DFT results

At the HSE06-D3(BJ)//r2SCAN+rVV10 level, the reaction SiH3(NiPr2) → SiH3* + NiPr2* (dissociative adsorption) on bare β-Si3N4(0001) (lateral cell size 1.50 nm²) shows a theoretical pre-reaction bandgap of the thin slab with surface states included of 3.77 eV, an E_HOMO − E_vac of the slab before the reaction step of -6.76 eV and a vacuum-aligned lowest empty level of the slab before the surface reaction of -2.99 eV. At the HSE06-D3(BJ)//r2SCAN+rVV10 level, the etch step (*Ge)2(*GeH)Ge(OH) + HCl(g) → (*Ge)2(*GeH)GeCl + H2O(g) (HCl replacing OH) on Ge(100)-(2×1), with one OH and one H on each dimer, and every OH on the same side of the row (at the Ge that starts bonded to O at 1.80, Ge at 2.44, Ge at 2.45 and Ge at 2.52 Å, whose 1.80 Å bond breaks, 1.28 nm² cell) (remark: its k-points omit Γ, so the gap may be too wide) shows a theoretical pre-reaction bandgap of the thin slab with surface states of 1.77 eV, an E_HOMO − E_vac of the slab before reaction of -5.31 eV, a LUMO level of the slab before the etch step (E_vac = 0) of -3.54 eV, a theoretical electronic gap of the thin product slab (surface states included, no gas-phase products present) of 1.76 eV, a vacuum-referenced energy of the slab's highest occupied state after reaction and desorption of any volatile product of -5.59 eV and an E_LUMO of the reacted slab (E_vac = 0, any gas product removed) of -3.84 eV.